Computed values

Ge1 Pb1 Pt5 (space group #123) by HSE06 hybrid DFT -> D(E) averaged from about 0.2 eV below to about 0.2 eV above E_F 0.106 states/eV per atom, G_Hill 67.18 GPa, Young's modulus (Voigt–Reuss–Hill average) 181.2 GPa, elastic constant C11 276.1 GPa, elastic constant C12 189.4 GPa, elastic constant C13 147.8 GPa
CaAuAs (space group P4/nmm) by HSE06 hybrid DFT -> D(E) averaged from about 0.2 eV below to about 0.2 eV above E_F 0.029 states/eV per atom
Cr1 Hf2 Mn3 (space group #166), -1.2% biaxial strain in the (10-10) plane by DFT (PBEsol) -> D(E) averaged from about 0.2 eV below to about 0.2 eV above E_F 0.954 states/eV per atom, electron spin polarization in an energy window around E_F 31.40 %, largest atomic spin magnetic moment 0.979 μB, average in-plane normal stress (+ tensile, − compressive) -3.955 GPa
V3 W2 (space group #12) by DFT-LDA -> D(E) averaged from about 0.2 eV below to about 0.2 eV above E_F 1.040 states/eV per atom
Ag3 C1 (space group #182) by rSCAN -> D(E) averaged from about 0.2 eV below to about 0.2 eV above E_F 0.623 states/eV per atom
Co2 Sc1 Ti4 Y1 (space group #6), at 5 GPa by DFT-LDA (remark: doubtful: the average over energy may be far from the value at the Fermi level itself, and can even change the other way) -> D(E) averaged from about 0.2 eV below to about 0.2 eV above E_F 1.252 states/eV per atom
Cu1 Sb3 Ti2 (space group #115), +5.4% shear strain between [100] and [001] by mBEEF -> D(E) averaged from about 0.2 eV below to about 0.2 eV above E_F 0.715 states/eV per atom
C1 Hf2 N3 Zr2 (space group #156), at 1.5 GPa by r2SCAN meta-GGA -> D(E) averaged from about 0.2 eV below to about 0.2 eV above E_F 0.245 states/eV per atom
Hf2 S1 Se5 V1 (space group #8) by DFT-LDA -> D(E) averaged from about 0.2 eV below to about 0.2 eV above E_F 0.529 states/eV per atom, electron spin polarization in an energy window around E_F 80.15 %, largest atomic spin magnetic moment 1.071 μB
Pt1 Ta1 (space group #221), on the lattice of TaCo by mBEEF -> D(E) averaged from about 0.2 eV below to about 0.2 eV above E_F 1.103 states/eV per atom, average band velocity magnitude at E_F 5.791 10⁵ m/s
Ba1 Ir1 O6 Pt1 (space group #149) by optB88-vdW -> D(E) averaged from about 0.2 eV below to about 0.2 eV above E_F 0.488 states/eV per atom, electron spin polarization in an energy window around E_F -5.14 %, largest atomic spin magnetic moment 1.095 μB
rock-salt tin arsenide by SCAN+rVV10 -> D(E) averaged from about 0.2 eV below to about 0.2 eV above E_F 0.297 states/eV per atom, average band velocity magnitude at E_F 15.84 10⁵ m/s
Ru2Ta2C3 (space group C2/m) by DFT (PBEsol) -> D(E) averaged from about 0.2 eV below to about 0.2 eV above E_F 0.350 states/eV per atom, G_Hill 124.6 GPa, Young's modulus (Voigt–Reuss–Hill average) 321.9 GPa, Voigt-Reuss-Hill Poisson ratio ν_VRH 0.292, longitudinal wave speed c_L in a polycrystal 5.879 km s⁻¹, v_t (polycrystal) 3.186 km s⁻¹
Ag2 Al4 Cu1 (space group #160) by HSE06 hybrid DFT (remark: doubtful) -> D(E) averaged from about 0.2 eV below to about 0.2 eV above E_F 0.246 states/eV per atom
Mg1 N2 V1 (space group #194), on the lattice of MgMoN2 by DFT (PBEsol) -> D(E) averaged from about 0.2 eV below to about 0.2 eV above E_F 0.371 states/eV per atom, electron spin polarization in an energy window around E_F -45.85 %, largest atomic spin magnetic moment 0.517 μB
As2 Ba1 Mn1 O2 Sr1 Zn2 (space group #107) by DFT (PBEsol) -> D(E) averaged from about 0.2 eV below to about 0.2 eV above E_F 0.356 states/eV per atom, electron spin polarization in an energy window around E_F -75.14 %, largest atomic spin magnetic moment 3.946 μB
ordered GaP0.5As0.5 (space group #123) by HSE06 hybrid DFT -> D(E) averaged from about 0.2 eV below to about 0.2 eV above E_F 0.424 states/eV per atom, average band velocity magnitude at E_F 8.634 10⁵ m/s
In1 Mg4 Pd3 (space group #123), -2.4% uniaxial strain along [001] by r2SCAN meta-GGA -> D(E) averaged from about 0.2 eV below to about 0.2 eV above E_F 0.323 states/eV per atom
Ga5 Hf3 (space group #47) by SCAN -> D(E) averaged from about 0.2 eV below to about 0.2 eV above E_F 0.445 states/eV per atom
Cr1 N5 Ti4 (space group #139) by SCAN+rVV10 -> D(E) averaged from about 0.2 eV below to about 0.2 eV above E_F 0.351 states/eV per atom, electron spin polarization in an energy window around E_F -15.62 %, largest atomic spin magnetic moment 2.524 μB
Ag1 Ir2 Mg6 (space group #164) by MS2 -> D(E) averaged from about 0.2 eV below to about 0.2 eV above E_F 0.423 states/eV per atom
infinite-layer GdNiO2, at 8 GPa by HSE06 hybrid DFT -> D(E) averaged from about 0.2 eV below to about 0.2 eV above E_F 0.076 states/eV per atom, electron spin polarization in an energy window around E_F 78.23 %, largest atomic spin magnetic moment 6.977 μB
Ag1 Pd1 Sn6 (space group #148) by HSE12 -> D(E) averaged from about 0.2 eV below to about 0.2 eV above E_F 0.356 states/eV per atom
As2 P1 Sn1 (space group #160) by rVV10 -> D(E) averaged from about 0.2 eV below to about 0.2 eV above E_F 0.387 states/eV per atom, average band velocity magnitude at E_F 5.673 10⁵ m/s, G_Hill 11.86 GPa, Young's modulus (Voigt–Reuss–Hill average) 32.06 GPa, elastic constant C11 69.64 GPa, elastic constant C12 33.33 GPa